First-principles data

compound; symmetry; system; functional; remark; energy of substitution [eV]
CuAlTe2; R-3m; Pb substituting for Cu, 1 in 7; SCAN; doubtful: it includes the strain energy of another functional's geometry; -0.10
monoclinic La-Al compound La3Al11; C2/m; Sn substitutional on Al (Sn_Al) (12-fold site), substituted fraction x = 1/22; SCAN; doubtful: it includes the strain energy of another functional's geometry; -0.01
Pt2GeSi; Pmn21; Al substituting for Ge, 1 in 8; DFT-PBEsol; -; -1.17
tetragonal PbSiGe2; P-4m2; B substitutional on Si (B_Si), substituted fraction x = 1/8; SevenNet-l3i5 (machine-learned potential); -; 0.85
tetragonal MoWGe2Si2; P4mm; vanadium substitutional on W, substituted fraction x = 1/4; DFT-PBE; -; -0.50
Hf2CSn MAX phase; -; In substitutional on Sn (In_Sn), substituted fraction x = 1/8; DFT-r2SCAN; -; -0.06
tetragonal Ca4P2O; I4/mmm; N substitutional on O (N_O), substituted fraction x = 1/5; DFT-r2SCAN; -; 5.20
orthorhombic tantalum niobium phosphide TaNbP2; Imm2; S substitutional on P (S_P) (next to 4 Nb and 2 Ta), substituted fraction x = 1/18; r2SCAN+D3(BJ); doubtful; -0.44
HfZr; P-6m2; Ta substituting for Zr, under +2% of biaxial strain in the (0001) plane, 1 in 18; DFT-PBEsol; -; 0.70
In2GaAlO6; Cm; Zn substituting for In (4-fold site), 1 in 6; MACE-MPA-0+D3(BJ) (machine-learned potential); -; 0.68
3C-SiC; F-43m; Al substituting for Si, 1 in 16; DFT-r2SCAN; doubtful: it includes the strain energy of another functional's geometry; 1.71
rhombohedral cadmium mercury zinc sulfide Cd2HgZn2S5; R3m; Ag substitutional on Zn (Ag_Zn) (site 2 of 2), substituted fraction x = 1/8; DFT-r2SCAN; -; 2.37
K4CdAs2; R-3m; Sr substituting for K (10-fold site), 1 in 16; DFT (LDA); doubtful: it includes the strain energy of another functional's geometry; -0.35
ScAgP2S6; P-31c; Ca substituting for Sc, 1 in 4; DFT-PBEsol; doubtful: it includes the strain energy of another functional's geometry; 1.28
GaBAs2; R3m; Cd substituting for Ga, 1 in 7; DFT-PBEsol; doubtful; 1.11
tetragonal Pt-Cu-Al compound PtCuAl4; I422; Sn substitutional on Al (Sn_Al), substituted fraction x = 1/16; DFT-PBE; doubtful: it includes the strain energy of another functional's geometry; 0.61
orthorhombic ZnCd3SeS3; Pmm2; N substitutional on S (N_S) (next to 3 Cd and 1 Zn), substituted fraction x = 1/12; DFT-PBE; -; 3.68
cubic diamond (carbon); -; substitutional Si impurity (Si_C), substituted fraction x = 1/32; RPBE; doubtful: it includes the strain energy of another functional's geometry; 3.77
HfTa2C3; Immm; Si substituting for C (site 1 of 2), under -1.5% of biaxial strain in the (001) plane ({110} on the underlying cubic axes), 1 in 15; DFT-PBE; doubtful: it includes the strain energy of another functional's geometry; 4.68
half-Heusler MgLiP; F-43m; As substitutional on P (As_P), substituted fraction x = 1/16; PET-OMat-S (machine-learned potential); -; 0.15
trigonal TiSiC2; P3m1; Nb substitutional on Ti (Nb_Ti) (site 3 of 3), substituted fraction x = 1/9; DFT-PBEsol; -; 0.51
trigonal WNbS3Te; P3m1; As substitutional on S (As_S) (site 1 of 3), substituted fraction x = 1/12; PBE+D3(BJ); -; 1.93
Cu3Au-type Ag3Au; -; Zn substitutional on Au (Zn_Au), substituted fraction x = 1/8; DFT-PBEsol; -; 0.04
tetragonal Pb4S3Se; P4/mmm; P substitutional on S (P_S) (site 1 of 2), substituted fraction x = 1/12; LAK; doubtful: it includes the strain energy of another functional's geometry; 2.46